DFT results

- monoclinic Y₃GeTe₂ (C2/m): vdW-DF3-opt1 near-Fermi-level density of states (DOS, window half-width ≈ 0.4 eV) 0.356 states/eV per atom
- InGa3Al4P8 (R3m), neutral Ga-on-Al antisite (site 2 of 4), 48-atom cell, from the pure elements: PBEsol defect formation energy 0.3 eV
- HfZr3NbN5 (I4mm), neutral Nb-on-Hf antisite, 50-atom cell, from the pure elements: HSE06 (remark: doubtful: it includes the strain energy of another functional's geometry) defect formation energy 1.2 eV
- tetragonal gallium arsenide (GaAs) (P4₂/mnm), (100) surface plane, t_film = 10.4 Å: HSE06 ionization potential (IP) 5.5 eV; vs measured: GaAs (F-43m): ionisation energy = 5.54 eV ((100) face, average over various surface reconstructions)
- HfZr2CrN4 (I-4m2), neutral Zr-on-Hf antisite, 32-atom cell, from the pure elements: PBEsol defect formation energy 0.0 eV
- monoclinic BiSAt (P2₁/m), neutral S antisite on the At site, 24-atom simulation cell: HSE06+D3(BJ) theoretical largest spacing between adjacent energy levels near the Fermi level 1.864 eV, theoretical HOMO-LUMO gap 0.000 eV
- tetragonal intermetallic Ti₂Rh (110) surface (I4/mmm), t_film = 6.4 Å: r2SCAN+D3(BJ)-ATM near-Fermi-level density of states (DOS, window half-width ≈ 0.2 eV) 1.217 states/eV per atom
- TiMo2 (I4/mmm), Zr substituting for Ti, 1 in 9: HSE06 near-Fermi-level density of states (DOS, window half-width ≈ 0.4 eV) 0.695 states/eV per atom